Simulation summary

Compound & Symmetry & Case & Functional & Result \\
\hline
Ca3Zn & P-6m2 & - & DFT-PBEsol & softest optical mode frequency at q = 0 (negative if unstable) 55.87 cm^-1 \\
TaNi6Cu & P-6m2 & - & DFT-r2SCAN & mean density of states in a window of roughly ±0.2 eV centred on EF 0.944 states/eV per atom \\
tetragonal PtCu₄ & I4/m, #87 & - & MS-B86bl & mean density of states in a window of roughly ±0.2 eV centred on EF 0.329 states/eV per atom \\
orthorhombic ordered In₀.₂₅Ga₀.₇₅N & Amm2, #38 & biaxially strained by +1% in the (001) plane & DFT-PBEsol & V/N 12.5 Å3/atom \\
orthorhombic RbLi₂F₃ & Immm, #71 & - & mBEEF & V/N 12.3 Å3/atom \\
rhombohedral GeSe (germanium(II) selenide) & R3̄m, #166 & at the lattice parameters of GeTe & r2SCAN+rVV10 & softest optical mode frequency at q = 0 (negative if unstable) 43.42 cm^-1 \\
rhombohedral In₄AlPAs₄ & R3m, #160 & under uniaxial strain of -2% in the [112̄0] direction & AK13 & calculated direct gap Eg,dir 1.091 eV \\
monoclinic MoW₂Mn₆Pt₃ & C2/m, #12 & - & DFT-PBEsol & calculated bandgap 0.00 eV \\
monoclinic CsC₂O₂ & C2/m, #12 & under uniaxial strain of -2.4% in the [010] direction & DFT-r2SCAN & d_max from Cs to its first coordination shell 3.185 Å; average transverse strain 1.113 % \\
LiVTe2 & P63/mmc & +2% biaxial strain in the (0001) plane & MS2 & V/N 21.5 Å3/atom \\
tetragonal Tl₄H₃F & I4/mmm, #139 & at the lattice parameters of K₄H₃F & DFT-r2SCAN & mean density of states in a window of roughly ±0.2 eV centred on EF 0.124 states/eV per atom \\
CdPt5P & P4/mmm & on the lattice of MgPt5P & LDA+SOC & mean density of states in a window of roughly ±0.2 eV centred on EF 0.476 states/eV per atom \\